Simulation summary

compound & case & theory & remark & ¹³C isotropic hyperfine parameter a$_{iso}$ [MHz] & dipolar ¹³C hyperfine coupling constant T (A∥ = a$_{iso}$ + 2T) [MHz] \\
\hline
4H-SiC & fluorine at the carbon position paired with a carbon-site vacancy, 4H polytype, charge +2, spin 1/2, on the quasi-cubic site of C and the quasi-cubic site of C, about C1 symmetry, nucleus: C with 4 Si at 1.86 to 1.90 Å, 4.85 Å from the atom with the most spin & r2SCAN on HSE06 geometries & in a test radical the isotropic part was over 25% off the all-electron value & 29.9 & 5.02 \\